{"formula": "CsCl-type CuY", "case": "(211) face", "xc": "r2SCAN", "surface energy [J/m2]": 1.27}
{"formula": "AlTiZr", "sg": "P63/mmc", "case": "(11-24) face", "xc": "r²SCAN+rVV10", "surface energy [J/m2]": 2.18}
{"formula": "HfGe", "sg": "Pnma", "case": "(110) face", "xc": "r2SCAN", "surface energy [J/m2]": 1.46}
{"formula": "vulcanite (copper(II) telluride)", "case": "(001) face", "xc": "LDA", "surface energy [J/m2]": 0.11}
{"formula": "LiTeBr4", "sg": "P-1", "case": "(-211) face", "xc": "r²SCAN+rVV10", "surface energy [J/m2]": 0.16}
{"formula": "Ca2AsI", "sg": "R-3m", "case": "(0001) surface", "xc": "r2SCAN", "surface energy [J/m2]": 0.33}
{"formula": "ordered Sn0.125Ge0.875", "sg": "P-43m", "case": "(211) face", "xc": "r2SCAN", "surface energy [J/m2]": 1.05}
{"formula": "MgSrO2", "sg": "Pnma", "case": "(201) face", "xc": "r2SCAN", "surface energy [J/m2]": 1.18}
{"formula": "MoNb2B2", "sg": "P4/mbm", "case": "(111) face", "xc": "r2SCAN", "surface energy [J/m2]": 3.45}
{"formula": "AgCuLi4Ge2", "sg": "R-3m", "case": "(10-14) face", "xc": "r²SCAN+rVV10", "surface energy [J/m2]": 0.86}
{"formula": "AlAcSr", "sg": "P63/mmc", "case": "(11-22) face", "xc": "r2SCAN", "surface energy [J/m2]": 0.77}
{"formula": "Mo4N3", "sg": "C2/m", "case": "(001) face", "xc": "r2SCAN", "surface energy [J/m2]": 1.76}
{"formula": "BaIn6Sn", "sg": "P4/mmm", "case": "(111) surface", "xc": "r2SCAN", "surface energy [J/m2]": 0.50}
{"formula": "Ga7Te10", "sg": "R32", "case": "(10-10) surface", "xc": "r2SCAN", "surface energy [J/m2]": 0.25}
{"formula": "InY3O6", "sg": "Ia-3", "case": "(111) face", "xc": "r2SCAN", "surface energy [J/m2]": 1.01}
{"formula": "Zr5NaTe10", "sg": "P-1", "case": "(01-1) face", "xc": "r²SCAN+rVV10", "surface energy [J/m2]": 0.19}
{"formula": "HgMg2Se3", "sg": "Cc", "case": "(13-3) face", "xc": "r2SCAN", "surface energy [J/m2]": 0.42}
{"formula": "InZn3AgS5", "sg": "P21", "case": "(100) face", "xc": "r2SCAN", "surface energy [J/m2]": 0.40}
{"formula": "Zr2O", "sg": "P312", "case": "(11-21) surface", "xc": "r²SCAN+rVV10", "surface energy [J/m2]": 2.06}
{"formula": "Cu4ZrGdSi4", "sg": "P4/mmm", "case": "(113) face", "xc": "r2SCAN", "surface energy [J/m2]": 1.53}
{"formula": "Ga4SnBi2Te", "sg": "I-42m", "case": "(112) surface", "xc": "r²SCAN+rVV10", "surface energy [J/m2]": 0.57}
{"formula": "6-manganese tetraphosphide", "case": "(001) face, no spin", "xc": "r2SCAN", "surface energy [J/m2]": 1.01}
{"formula": "arsenopyrite-type FeSbS", "case": "(11-1) face, no spin", "xc": "r²SCAN+rVV10", "surface energy [J/m2]": 1.41}
{"formula": "LaGaTe2", "sg": "Cmcm", "case": "(131) surface", "xc": "r²SCAN+rVV10", "surface energy [J/m2]": 0.64}
{"formula": "As3Se2", "sg": "R-3m", "case": "(01-15) surface", "xc": "r²SCAN+rVV10", "remark": "perhaps lowered by a distortion", "surface energy [J/m2]": 0.23}
{"formula": "Mg2CdTeSe2", "sg": "Cmc21", "case": "(010) surface", "xc": "r²SCAN+rVV10", "surface energy [J/m2]": 0.50}
{"formula": "L10 PtNi", "sg": "P4/mmm", "case": "(101) face, no spin", "xc": "r2SCAN", "surface energy [J/m2]": 1.94}
{"formula": "Ni2Nb", "sg": "Fd-3m", "case": "(100) face", "xc": "r2SCAN", "surface energy [J/m2]": 2.65}
{"formula": "TiPb18SiO22", "sg": "I4", "case": "(001) face", "xc": "r²SCAN+rVV10", "surface energy [J/m2]": 0.25}
{"formula": "Rh2LiSi2", "sg": "P4/mbm", "case": "(111) face", "xc": "r2SCAN", "surface energy [J/m2]": 1.46}
{"formula": "Ba2Sb2O7", "sg": "Imma", "case": "(110) face", "xc": "r2SCAN", "surface energy [J/m2]": 0.86}
{"formula": "In2MgGeN4", "sg": "Pmn21", "case": "(010) face", "xc": "r²SCAN+rVV10", "surface energy [J/m2]": 1.77}